First-principles data

Calculations on the reaction Si-O + H2 → Si-H + H-O of one molecule with one Si-O bond in non-crystalline SiO₂ (attack at the Si of one SiO4 unit, 1.62 Å bond taken as typical, leaving O shared by 2 Si with a bridging angle of 139°) with rev-vdW-DF2 on r²SCAN+rVV10 geometries (remark: barely checked against measurements; a learned potential made the glass; probably about 0.2 eV too low, to judge by coupled cluster on molecules; the highest of 2 saddles) yield a transition-state energy (relative to the free gas and the empty glass) of 2.62 eV and an activation barrier (from the molecule's lowest state beside the bond) of 2.61 eV. Calculations on the reaction N-H* + MoO2Br2 → N-MoO2Br* + HBr at a full inhibitor layer of acetylacetone (enol) (bound by Hacac + NH2* → C5H7O2* + NH3; 3.4 per nm²), less one molecule per cell, on a-Si₃N₄ with an areal density of 4.3 per nm² for NH₂ and 4.3 per nm² for NH (lateral cell area: 1.16 nm²) with HSE06-D3(BJ)//r²SCAN+rVV10 (remark: not checked against measurements; from a constrained structure, not a true saddle; its edge-sharing tetrahedra may be unusually reactive; one patch of a glass that a learned potential made; the products lie above the transition state; the slab has a lower form) yield a transition-state energy (relative to the separated reactants) of -0.01 eV and a shift of the transition-state energy by the inhibitor (inhibited less uninhibited surface, each at its best site) of 1.19 eV. Calculations on the reaction HfCl4 → HfCl3* + Cl* at a full inhibitor layer of pivalic acid (bound by tBuCOOH → C5H9O2* + ½ H2; 3.8 per nm²) on bare Ru(0001) (1.57 nm² cell) with r²SCAN+rVV10 (remark: not checked against measurements; the top may be a constrained point on the way into the layer) yield a transition-state energy (relative to the separated reactants) of -0.35 eV and a shift of the transition-state energy by the inhibitor (inhibited less uninhibited surface, each at its best site) of 2.47 eV. Calculations on the reaction Ru(EtCp)2 → C14H17Ru* + H* (by C-H scission; Ru(EtCp)2 = bis(ethylcyclopentadienyl)ruthenium) at a full inhibitor layer of (dimethylamino)trimethylsilane (bound by SiMe3(NMe2) → SiC5H14N* + ½ H2; 2.0 per nm²) on clean Mo(110) (lateral cell area: 1.54 nm²) with rev-vdW-DF2//r²SCAN+rVV10 (remark: not checked against measurements; the inhibitors move aside, over an unknown barrier) yield a transition-state energy (relative to the separated reactants) of 0.81 eV, an activation barrier (from the adsorbed state) of 1.48 eV, a shift of the transition-state energy by the inhibitor (inhibited less uninhibited surface, each at its best site) of 3.51 eV and a reaction energy (from the separated reactants to the adsorbed products) of -0.15 eV. Calculations on the reaction [I]* + Hf(NMe2)4 → NMe2* + [I]Hf(NMe2)3 (Hf(NMe2)4 = tetrakis(dimethylamido)hafnium) at a full inhibitor layer of iodoethane (bound by EtI → C2H5* + I*; 1.7 per nm²), less one molecule per cell, on amorphous HfO2 with 6.7 OH per nm² (1.19 nm² cell) with HSE06-D3(BJ)//r²SCAN+rVV10 (remark: not checked against measurements; from a constrained structure, not a true saddle; one patch of a glass that a learned potential made; the constraint may raise the top) yield a transition-state energy (relative to the separated reactants) of -0.33 eV and an activation barrier (from the adsorbed state) of 1.40 eV. With rev-vdW-DF2//r²SCAN+rVV10, we obtain for the reaction Mo(MeCp)(CO)2(NO) → O* + C8H7MoNO2* (Mo(MeCp)(CO)2(NO) = dicarbonyl(methylcyclopentadienyl)(nitrosyl)molybdenum) at a full inhibitor layer of acetylacetone (enol) (bound by Hacac → C5H7O2* + ½ H2; 3.4 per nm²) on clean TiN(100) surface (lateral cell area: 1.78 nm²) (remark: not checked against measurements) a transition-state energy (relative to the separated reactants) of 1.69 eV and a shift of the transition-state energy by the inhibitor (inhibited less uninhibited surface, each at its best site) of 3.44 eV. Calculations on the reaction Si-CH3 + HBr → Si-Br + CH4 of one molecule with one Si-CH3 bond in organosilicate glass (SiCOH) with two methyl groups to three Si (modelled as Si27C18O45H54) (at one 1.83 Å bond picked for a low transition state, with the attacked Si bonded to 3 O and 1 C, and the leaving C to 3 H and 1 Si at angles of 110°, 110° and 113° to the bond) with r²SCAN+rVV10 (remark: barely checked against measurements; the glass is a bond-switching model; probably about 0.2 eV too low, to judge by coupled cluster on molecules) yield a transition-state energy (relative to the free gas and the empty glass) of 1.18 eV and an activation barrier (from the molecule's lowest state beside the bond) of 1.53 eV. Calculations on the reaction HfCp(NMe2)3 → Hf(C5H5)(NMe2)2* + NMe2* (HfCp(NMe2)3 = (cyclopentadienyl)tris(dimethylamido)hafnium) at a full inhibitor layer of HCOOH (bound by HCOOH → CHO2* + ½ H2; 6.7 per nm²), less one molecule per cell, on bare Cu(111) (1.48 nm² cell) with r²SCAN+rVV10 (remark: not checked against measurements; the inhibitors move aside, over an unknown barrier) yield a transition-state energy (relative to the separated reactants) of -0.44 eV, an activation barrier (from the adsorbed state) of 0.52 eV, a shift of the transition-state energy by the inhibitor (inhibited less uninhibited surface, each at its best site) of 0.33 eV and a reaction energy (from the separated reactants to the adsorbed products) of -1.59 eV. Calculations on the reaction O-H* + HfCl4 → O-HfCl3* + HCl at a full inhibitor layer of butanethiol (bound by BuSH + OH* → C4H9S* + H2O; 3.0 per nm²) on hydroxylated m-ZrO₂(-111) with 4.5 × 10¹⁴ bridging OH/cm² (lateral cell area: 1.33 nm²) with optB88-vdW//r²SCAN+rVV10 (remark: not checked against measurements; from a constrained structure, not a true saddle; the products lie above the transition state) yield a transition-state energy (relative to the separated reactants) of -1.22 eV and a shift of the transition-state energy by the inhibitor (inhibited less uninhibited surface, each at its best site) of 0.89 eV. With HSE06-D3(BJ)//r²SCAN+rVV10, we obtain for the reaction [C4H9O3P]H* + HfCl4 → [C4H9O3P]HfCl3* + HCl at a full inhibitor layer of butylphosphonic acid (bound by BuPO3H2 + OH* → PC4H10O3* + H2O; 5.4 per nm²) on amorphous Al₂O₃ with 7.2 OH/nm² (lateral cell area: 1.11 nm²) (remark: not checked against measurements; from a constrained structure, not a true saddle; one patch of a glass that a learned potential made; the reference layer relaxed to a lower form; the slab has a lower form; the top may be a constrained point on the way into the layer) a transition-state energy (relative to the separated reactants) of 0.29 eV. With r²SCAN+rVV10, we obtain for the reaction HfCl4 → HfCl3* + Cl* at a full inhibitor layer of pyrrole (bound by pyrrole → C4H4N* + ½ H2; 4.7 per nm²) on clean W(110) (lateral cell area: 1.48 nm²) (remark: not checked against measurements) a transition-state energy (relative to the separated reactants) of 0.62 eV, an activation barrier (from the adsorbed state) of 1.27 eV, a shift of the transition-state energy by the inhibitor (inhibited less uninhibited surface, each at its best site) of 3.65 eV and a reaction energy (from the separated reactants to the adsorbed products) of 0.29 eV. Calculations on the reaction Si-O + HF → Si-F + H-O of one molecule with one Si-O bond in BSG oxide with a 4:15 B-to-Si atomic ratio (simulation cell Si₃₀B₈O₇₂) (attack at the Si of one SiO4 unit, 1.63 Å bond taken as typical, leaving O shared by 2 Si with a bridging angle of 126°) with rev-vdW-DF2 on r²SCAN+rVV10 geometries (remark: barely checked against measurements; the glass is a bond-switching model; probably about 0.2 eV too low, to judge by coupled cluster on molecules; the highest of 2 saddles) yield a transition-state energy (relative to the free gas and the empty glass) of 1.03 eV and an activation barrier (from the molecule's lowest state beside the bond) of 1.32 eV.